{"formula": "OH on the Si-terminated (10-12) surface of TaSi2 precovered with 11.8 O/nm²", "case": "slab area 1.53 × 10⁻¹⁴ cm² per cell", "xc": "rev-vdW-DF2", "remark": "the surface itself rearranges; the layer rearranges into a lower form than its reference; the layer has a lower arrangement that the search missed", "minimum adsorbate–surface O–Si distance [angstrom]": 1.62, "intra-adsorbate O–H bond length [angstrom]": 0.97}